First-principles data

crystal & symmetry & case & functional & remark & defect formation enthalpy ΔH$_{f}$ [eV] \\
\hline
Ni$_{4}$PdLa$_{2}$Sb$_{3}$ & P$\bar{4}$m2, no. 115 & neutral Sb-site vacancy ($\mathrm{V_{Sb}}$) (5-fold site), relative to the pure elements, supercell of 30 atoms & DFT (r2SCAN) & - & 2.97 \\
Zn5Se3Te2 & R3m & neutral Te interstitial, 40-atom cell, from the pure elements & DFT (LDA) & doubtful: it includes the strain energy of another functional's geometry & 2.39 \\
Mn$_{4}$NbZr & F$\bar{4}$3m, no. 216 & neutral Mn on the Zr site ($\mathrm{Mn_{Zr}}$), relative to the pure elements, supercell of 24 atoms & hybrid DFT (HSE06) & doubtful: it includes the strain energy of another functional's geometry & 0.41 \\
Ga$_{2}$Sc$_{2}$La & I4/mmm, no. 139 & neutral La-site vacancy ($\mathrm{V_{La}}$), relative to the pure elements, supercell of 25 atoms & MACE-MPA-0 (machine-learned potential) & - & 3.55 \\
Ga$_{5}$In$_{2}$Sb$_{7}$ & P1, no. 1 & neutral Ga on the In site ($\mathrm{Ga_{In}}$) (site 1 of 2), relative to the pure elements, supercell of 28 atoms & r2SCAN+D3(BJ) & - & -0.02 \\
ordered In$_{0.4}$Ga$_{0.2}$Al$_{0.4}$As & Imm2, no. 44 & neutral Al on the As site ($\mathrm{Al_{As}}$) (site 1 of 5), relative to the pure elements, supercell of 30 atoms & DFT (PBEsol) & doubtful & 2.97 \\
GaCuHf$_{4}$ & P4/mcc, no. 124 & neutral B interstitial ($\mathrm{B_{i}}$), relative to the pure elements, supercell of 24 atoms & DFT (r2SCAN) & - & 0.10 \\
ordered LaPt$_{2}$Sn$_{0.5}$Si$_{1.5}$ & P$\bar{4}$m2, no. 115 & neutral Pt on the La site ($\mathrm{Pt_{La}}$), relative to the pure elements, supercell of 30 atoms & hybrid DFT (HSE06) & doubtful: it includes the strain energy of another functional's geometry & 4.41 \\
AlBaGe & P6$_{3}$/mmc, no. 194 & neutral interstitial Ba ($\mathrm{Ba_{i}}$), relative to the pure elements, supercell of 48 atoms & vdW-DF3-opt2 & doubtful: it includes the strain energy of another functional's geometry & 1.57 \\
NbTa$_{2}$Hf$_{2}$C$_{5}$ & I4/mmm, no. 139 & neutral Ta-site vacancy ($\mathrm{V_{Ta}}$), relative to the pure elements, supercell of 50 atoms & MS-PBEl & doubtful: it includes the strain energy of another functional's geometry & 4.60 \\
BeH2 & I-42d & neutral H interstitial, 48-atom cell, Be-rich & rev-vdW-DF2 & doubtful: it includes the strain energy of another functional's geometry & 2.66 \\
Bi$_{2}$Ba$_{2}$Se$_{5}$ & P$\bar{3}$m1, no. 164 & neutral Ba-site vacancy ($\mathrm{V_{Ba}}$), relative to the pure elements, supercell of 36 atoms & PET-OMat-S+D3(BJ) (machine-learned potential) & - & 5.13 \\
Ru$_{2}$Ti$_{5}$C$_{3}$ & R$\bar{3}$m, no. 166 & neutral Ti-site vacancy ($\mathrm{V_{Ti}}$) (site 3 of 3), relative to the pure elements, supercell of 40 atoms & DFT (r2SCAN) & - & 4.76 \\
CuPt$_{3}$Ba$_{2}$Ge$_{4}$ & P$\bar{4}$m2, no. 115 & neutral Ge on the Pt site ($\mathrm{Ge_{Pt}}$) (5-fold site), relative to the pure elements, supercell of 30 atoms & DFT (LDA) & doubtful: it includes the strain energy of another functional's geometry & 0.53 \\
Cs3Ag3P2 & R-3m & neutral Cs vacancy (14-fold site), 32-atom cell, from the pure elements & DFT (r2SCAN) & - & 1.97 \\
Ti4ZnN2 & Cmcm & neutral Zn vacancy, 42-atom cell, from the pure elements & SCAN+rVV10 & doubtful: it includes the strain energy of another functional's geometry & 1.91 \\